DFT results

compound & system & method & remark & barrier height ΔE‡ above the adsorbed pre-reaction complex [eV] & transition state energy E_TS referenced to the free reactants [eV] & E_a,rev (from adsorbed products) [eV] \\
\hline
amorphous SiO2 with an areal fluorine density of 4.1 atoms/nm² & etch step (*O)SiF3 + ClF3(g) → *OClF2 + SiF4(g) (ClF3 breaking the last Si-O back bond; once the site has reacted with 2 HF), reaction site: Si, initial bonds to F: 1.56, 1.57 and 1.57 Å, to O: 1.60 Å, bond broken: 1.60 Å, cell area: 1.45 nm² & r2SCAN+rVV10 & this method missed its lab check on barriers; a lower path may exist; one patch of a glass that a learned potential made; one site of one small amorphous model; the surface is metastable, as it has a lower form & 1.11 & 0.64 & 0.64 \\